First-principles data

hydroxylated α-cristobalite SiO2(101) (single silanols, 4.9 OH/nm²), surface O atom (bonded to H and Si, and to Fe of the adsorbate; level with the adsorbate-free surface's top heavy atom) beside the adsorbed product of the step O-Fe(C5H5)* + O3 → O-Fe(C5H5O3)* (earlier: FeCp2 binds at O-H and loses Cp as CpH), adsorbate coverage of 0.61 per nm² | r2SCAN ΔSCF on r2SCAN+rVV10 geometries (remark: its lab check passed, but had no case like this; the product may have lower forms) | O 1s XPS shift due to initial-state effects, measured from the substrate's own peak: 1.28 eV
amorphous InGaZnO_x (In/Ga/Zn molar ratio 2/1/2), O atom (bonded to 1 In, 1 Ga and 2 Zn; 2.74 Å from the defect) at an O vacancy (charge 0; the missing O was bonded to 2 In, 1 Ga and 1 Zn; nearest metals Zn at 1.5 Å, Ga at 1.6 Å, In at 2.7 Å, In at 2.7 Å and Zn at 3.2 Å) | LAK on r2SCAN geometries (remark: such values missed their lab check; a learned potential made the glass) | C_Q(¹⁷O): -4.02 MHz
Zn4SeS3 (P-43m), interstitial Cr, an ordered alloy | r2SCAN with HSE06 band edges (remark: a lower state may be missing; such peaks were too low in GaN) | emission maximum assuming radiative electron capture by a center of charge +2: 1.51 eV
Au_i in a-SiCN:H ([H] = 39 at.%), charge state q = 0, lowest-energy site per supercell, averaged over supercells | PBEsol on r2SCAN geometries (remark: not checked against measurements; the glass is a bond-switching model; charge or spin leaves the guest in some cells; this method may prefer other sites) | E_sol vs. bulk Au: 1.89 eV | dissolution energy with respect to a free Au atom: -1.85 eV
Cl-terminated Si(100)-(2×1) (one Cl per dimer atom), one impact of a neutral 50 eV Ar atom, incident at 30° from the normal, on a line that passes 1.19 Å from Cl 1.9 Å above the top and 1.03 Å from Si 1.2 Å below the top, slab at 0 K | r2SCAN+rVV10 on r2SCAN geometries (remark: not checked against measurements; one trajectory, not a mean) | net energy change of the relaxed slab plus any departed species at rest, relative to the pristine slab and the free projectile: 6.93 eV
splitting of surface-bound Si2H6 into surface-bound SiH3SiH2 and H on the Co/Si-terminated (100) face of CoSi already carrying 8.5 adsorbed chlorine atoms per square nanometer, in-plane cell area 1.17 nm² | harmonic transition-state theory on RPBE//rev-vdW-DF2 (remark: the surface itself rearranges; it may split as it lands; the layer rearranges into a higher form than its reference, and a lower one may exist; the reactant is unbound in this method, so this means little) | log10(k_f/s⁻¹) at 200 °C: -12.6 | log10(k_f/s⁻¹) at 300 °C: -8.8 | log10(k_f/s⁻¹) at 400 °C: -6.1
IrO(a) → Ir(a) + O(a) dissociation step on the Ir(100) facet | harmonic transition-state theory on rev-vdW-DF2 (remark: this method missed its lab check on barriers; a much lower path may exist) | log10(k_f/s⁻¹) at 200 °C: -4.9 | log10(k_f/s⁻¹) at 300 °C: -1.8 | log10(k_f/s⁻¹) at 400 °C: 0.4 | log10 of the reverse rate coefficient in s⁻¹ per surface site at 300 °C, for unit coverages of the reacting species: 6.3
In-Ga-O in the amorphous phase (In:Ga at. ratio 1:5), Ga atom (neighbours O at 1.80, 1.84, 1.84 and 1.85 Å; nearest metal Ga at 2.90 Å; 2.68 Å from the defect) at an O vacancy (charge +2; the missing O was bonded to 3 Ga; nearest metals Ga at 2.1 Å, Ga at 2.3 Å, Ga at 2.7 Å, Ga at 2.7 Å and Ga at 3.8 Å) | r²SCAN (remark: such values missed their lab check; a learned potential made the glass) | ⁷¹Ga quadrupolar coupling constant C_Q: 20.8 MHz | quadrupole asymmetry parameter η: 0.68
reaction Ni(iPr-amd)2* → Ni(CH3CH(CH2)NC(CH3)NCH(CH3)CH3)(iPr-amd)* + H* on Ni/Si-terminated NiSi(010) (axes b < a < c), iPr-amd: N,N'-diisopropylacetamidinate | rev-vdW-DF2 (remark: the surface itself rearranges) | length of the breaking C-H bond in the transition state: 1.64 angstrom | imaginary frequency of the transition state (magnitude, rigid slab): 848 cm-1 | q_Bader(ads) at the TS: -1.47 e | ZPE(TS) − ZPE(reactant state): -0.16 eV
α-Al2O3 (R-3c), C on O's site, neutral, 2 unpaired electrons, 1e20 defects/cm³, averaged over directions | PBEsol (partly with r2SCAN force constants) + T-matrix and Boltzmann transport (remark: the same calculation in r2SCAN missed its lab check; leaves out scattering by the defect's spin or reorientation) | lattice thermal conductivity κ_L at 300 K in the mass-only approximation for defect scattering: 36.3 W/(m·K) | κ_lat at 300 K with the defect modeled as a pure force-constant perturbation: 33.9 W/(m·K)
baddeleyite-type HfO2, Al–La defect pair (AlHf–LaHf), charge -1, spin 1/2, about C1 symmetry, nucleus: Al with 6 O at 1.85 to 2.22 Å, part of the defect, 1.87 Å from the atom with the most spin | PBEsol on HSE06 geometries (remark: this charge is never the stable one) | ²⁷Al nuclear quadrupole coupling constant (NQCC): -4.34 MHz | Voronoi spin population of the atom: -0.003 electrons
the third transition state in the aqueous cleavage of the Si-O bond of Si(NH2)2(OH)-OSiH3 (a cluster model of silicon oxynitride) by water (helped by NH3), 3 further explicit waters, etchant at 1 mol/L, associative path; at this point: 2 H transfers | ωB97M-V/SMD//B3LYP-D4 | Si-O WBO (bond to leaving group): 0.66 | IAO partial charge of the central Si: 1.82 e | net atomic charge of the leaving O from IAO population analysis: -1.02 e
Zn3 adsorbed on single-layer 1T-HfS2, adsorbed without reacting with the surface | PBEsol (remark: the same calculation in r2SCAN+rVV10 missed its lab check; the flat form isn't level) | relative energy of the upright or heaped isomer with respect to the flat-lying isomer: 0.91 eV
aqueous Si(OSiH3)(OH)2-OH + H2PO4⁻ reaction (Si–O cleavage, SiO2 cluster model), 1 M etchant, 3 more waters treated explicitly, associative channel | r2SCAN-D4/SMD//B3LYP-D4 (remark: this method missed its lab check) | Gibbs free energy of the product complex relative to the separated reactants at 25 °C: -6.4 kJ mol⁻¹
SiH3CH3 adsorbed on Si-terminated Mo3Si(110) precovered with 17.7 F per nm², 1.35 nm² cell | r2SCAN+rVV10//rev-vdW-DF2 (remark: the same calculation in rev-vdW-DF2 missed its lab check on clean surfaces; the surface itself rearranges; it binds differently on the clean surface) | ΔΔE_ads vs. clean surface (positive = weaker binding): 1.29 eV
atomic I adsorbed on Si-terminated C54-TiSi2(111) precovered with 3.9 (Cp) per nm², in-plane cell area 1.82 nm² | r2SCAN+rVV10//rev-vdW-DF2 (remark: the same calculation in rev-vdW-DF2 missed its lab check on clean surfaces; the surface itself rearranges; the layer has a lower arrangement that the search missed) | surface binding energy of the adsorbate, E_b (negative if bound): -2.01 eV